Within DFT-r2SCAN, Sr3MgIrO6 (space group R-3c) is found to have an electrons per atom (filled shells, Ir 5d) of 6.7, a band centre from the valence band top (filled shells, Ir 5d) of -3.71 eV, an electrons per atom (filled shells, O 2p) of 5.2 and a band centre from the valence band top (filled shells, O 2p) of -3.61 eV. Within DFT-r2SCAN, Sc2Pt4GaAl (space group P4/mmm, no. 123) is found to have an electrons per atom (filled shells, Sc 3d) of 1.8, a band centre from the Fermi level (filled shells, Sc 3d) of -3.36 eV, an electrons per atom (filled shells, Pt 5d) of 9.0, a band centre from the Fermi level (filled shells, Pt 5d) of -3.81 eV, an electrons per atom (filled shells, Ga 4s) of 1.2 and a band centre from the Fermi level (filled shells, Ga 4s) of -7.30 eV. Within DFT-r2SCAN, TiNbCu2Sn4 (space group P4mm) is found to have an electrons per atom (filled shells, Sn 5s) of 1.4, a band centre from the Fermi level (filled shells, Sn 5s) of -7.92 eV, an electrons per atom (filled shells, Sn 5p) of 2.9 and a band centre from the Fermi level (filled shells, Sn 5p) of -3.56 eV. Within r2SCAN+rVV10, NbTe2 (space group P63/mmc) is found to have an electrons per atom (filled shells, Nb 4d) of 4.3, a band centre from the Fermi level (filled shells, Nb 4d) of -2.33 eV, an electrons per atom (filled shells, Te 5s) of 1.8, a band centre from the Fermi level (filled shells, Te 5s) of -11.10 eV, an electrons per atom (filled shells, Te 5p) of 4.2 and a band centre from the Fermi level (filled shells, Te 5p) of -2.72 eV. Y3PdPt2 (space group Cmmm) was studied in DFT-r2SCAN, where its electrons per atom (filled shells, Y 4d) equals 2.0, its band centre from the Fermi level (filled shells, Y 4d) equals -2.89 eV, its electrons per atom (filled shells, Pd 4d) equals 9.3, its band centre from the Fermi level (filled shells, Pd 4d) equals -3.35 eV, its electrons per atom (filled shells, Pt 5d) equals 9.0 and its band centre from the Fermi level (filled shells, Pt 5d) equals -3.55 eV. Within DFT-r2SCAN, V2Pd6Pt (space group C2/m) is found to have an electrons per atom (filled shells, V 3d) of 3.7, a band centre from the Fermi level (filled shells, V 3d) of -2.03 eV, an electrons per atom (filled shells, Pd 4d) of 9.3, a band centre from the Fermi level (filled shells, Pd 4d) of -3.09 eV, an electrons per atom (filled shells, Pt 5d) of 9.0 and a band centre from the Fermi level (filled shells, Pt 5d) of -3.68 eV. Within r2SCAN+rVV10, GaAl2Te3 (space group C2/m, no. 12) is found to have an electrons per atom (filled shells, Ga 4s) of 1.2, a band centre from the valence band top (filled shells, Ga 4s) of -6.17 eV, an electrons per atom (filled shells, Ga 4p) of 1.9, an electrons per atom (filled shells, Al 3p) of 1.9, an electrons per atom (filled shells, Te 5s) of 1.7 and a band centre from the valence band top (filled shells, Te 5s) of -11.13 eV. Within r2SCAN+rVV10, Fr8Sb2Te (space group Immm) is found to have an electrons per atom (filled shells, Te 5p) of 5.3 and a band centre from the valence band top (filled shells, Te 5p) of -1.86 eV. FrGdW2O8 (space group C2/c, no. 15) was studied in r2SCAN+U, where its electrons per atom (filled shells, O 2p) equals 4.9 and its band centre from the valence band top (filled shells, O 2p) equals -2.12 eV. C11H18Cl2N4OPdS (space group P-1, no. 2) was studied in r2SCAN+rVV10, where its electrons per atom (filled shells, C 2p) equals 2.9, its band centre from the valence band top (filled shells, C 2p) equals -5.32 eV, its electrons per atom (filled shells, O 2p) equals 4.9, its band centre from the valence band top (filled shells, O 2p) equals -2.54 eV, its electrons per atom (filled shells, S 3p) equals 2.7 and its band centre from the valence band top (filled shells, S 3p) equals -4.33 eV. Ta3VRu2 (space group P4/mmm, no. 123) was studied in DFT-r2SCAN, where its electrons per atom (filled shells, Ta 5d) equals 3.9, its band centre from the Fermi level (filled shells, Ta 5d) equals -3.03 eV, its electrons per atom (filled shells, V 3d) equals 4.0, its band centre from the Fermi level (filled shells, V 3d) equals -1.54 eV, its electrons per atom (filled shells, Ru 4d) equals 7.3 and its band centre from the Fermi level (filled shells, Ru 4d) equals -3.60 eV. Within r2SCAN+rVV10, Ba2Sr2Bi2S (space group I4/mmm) is found to have an electrons per atom (filled shells, S 3p) of 5.4 and a band centre from the valence band top (filled shells, S 3p) of -3.51 eV. Within r2SCAN+U, Ni2Mn3V(PO4)6 (space group P1, no. 1) is found to have an electrons per atom (filled shells, Ni 3d) of 8.2, a band centre from the valence band top (filled shells, Ni 3d) of -3.60 eV, an electrons per atom (filled shells, Mn 3d) of 4.8, a band centre from the valence band top (filled shells, Mn 3d) of -4.19 eV, an electrons per atom (filled shells, V 3d) of 2.9 and a band centre from the valence band top (filled shells, V 3d) of -3.65 eV. Within DFT-r2SCAN, Sr6RhPt2 (space group P-31m, no. 162) is found to have an electrons per atom (filled shells, Rh 4d) of 9.2, a band centre from the Fermi level (filled shells, Rh 4d) of -1.42 eV, an electrons per atom (filled shells, Pt 5d) of 9.6 and a band centre from the Fermi level (filled shells, Pt 5d) of -2.74 eV. Within DFT-r2SCAN, SrPtZnGe2 (space group I-4m2, no. 119) is found to have an electrons per atom (filled shells, Pt 5d) of 9.2, a band centre from the Fermi level (filled shells, Pt 5d) of -3.40 eV, an electrons per atom (filled shells, Zn 3d) of 10, a band centre from the Fermi level (filled shells, Zn 3d) of -7.66 eV, an electrons per atom (filled shells, Ge 4s) of 1.6 and a band centre from the Fermi level (filled shells, Ge 4s) of -8.89 eV. Within r2SCAN+U, Ba2CuMn2F14 (space group C2/c) is found to have an electrons per atom (filled shells, Ba 5p) of 6.0, a band centre from the valence band top (filled shells, Ba 5p) of -9.47 eV, an electrons per atom (filled shells, Cu 3d) of 9.1, a band centre from the valence band top (filled shells, Cu 3d) of -2.13 eV, an electrons per atom (filled shells, Mn 3d) of 4.6 and a band centre from the valence band top (filled shells, Mn 3d) of -4.18 eV. Rb2CeNdSe4 (space group P2/m, no. 10) was studied in r2SCAN+rVV10, where its electrons per atom (filled shells, Se 4p) equals 4.9 and its band centre from the valence band top (filled shells, Se 4p) equals -2.63 eV. Within DFT-r2SCAN, Ba5O(PO4)3 (space group P6_3/m, no. 176) is found to have an electrons per atom (filled shells, Ba 5p) of 5.9, a band centre from the valence band top (filled shells, Ba 5p) of -10.05 eV, an electrons per atom (filled shells, P 3p) of 1.1, a band centre from the valence band top (filled shells, P 3p) of -4.34 eV, an electrons per atom (filled shells, O 2p) of 5.2 and a band centre from the valence band top (filled shells, O 2p) of -2.01 eV. SrAg2ZrF8 (space group Pmmm) was studied in DFT-r2SCAN, where its electrons per atom (filled shells, Ag 4d) equals 10, its band centre from the valence band top (filled shells, Ag 4d) equals -0.67 eV, its electrons per atom (filled shells, Zr 4d) equals 1.4, its band centre from the valence band top (filled shells, Zr 4d) equals -5.70 eV, its electrons per atom (filled shells, F 2p) equals 5.6 and its band centre from the valence band top (filled shells, F 2p) equals -4.13 eV. La3Al4Si4 (space group Immm, no. 71) was studied in DFT-r2SCAN, where its electrons per atom (filled shells, La 5d) equals 2.3, its band centre from the Fermi level (filled shells, La 5d) equals -2.41 eV, its electrons per atom (filled shells, La 4f) equals 0.2, its band centre from the Fermi level (filled shells, La 4f) equals -1.61 eV, its electrons per atom (filled shells, Al 3p) equals 2.0 and its band centre from the Fermi level (filled shells, Al 3p) equals -4.04 eV. BaAu2In5 (space group C2/m) was studied in DFT-r2SCAN, where its electrons per atom (filled shells, In 5p) equals 2.2 and its band centre from the Fermi level (filled shells, In 5p) equals -3.44 eV. Within r2SCAN+rVV10, L-SbOF (space group Pnma) is found to have an electrons per atom (filled shells, Sb 5s) of 1.6, a band centre from the valence band top (filled shells, Sb 5s) of -6.09 eV, an electrons per atom (filled shells, Sb 5p) of 1.4, a band centre from the valence band top (filled shells, Sb 5p) of -3.77 eV, an electrons per atom (filled shells, O 2p) of 5.0 and a band centre from the valence band top (filled shells, O 2p) of -3.35 eV. Ba2Au3AlSn4 (space group P-4m2, no. 115) was studied in DFT-r2SCAN, where its electrons per atom (filled shells, Sn 5s) equals 1.6, its band centre from the Fermi level (filled shells, Sn 5s) equals -7.38 eV, its electrons per atom (filled shells, Sn 5p) equals 3.1 and its band centre from the Fermi level (filled shells, Sn 5p) equals -2.91 eV. Within DFT-r2SCAN, BaAg2InSn (space group Imm2, no. 44) is found to have an electrons per atom (filled shells, In 5p) of 2.5, a band centre from the Fermi level (filled shells, In 5p) of -2.60 eV, an electrons per atom (filled shells, Sn 5s) of 1.5, a band centre from the Fermi level (filled shells, Sn 5s) of -7.41 eV, an electrons per atom (filled shells, Sn 5p) of 3.4 and a band centre from the Fermi level (filled shells, Sn 5p) of -2.39 eV.